Computed values

Po2Se3 in C2/m was studied in r²SCAN+rVV10, where its volume equals 29 Å³/atom.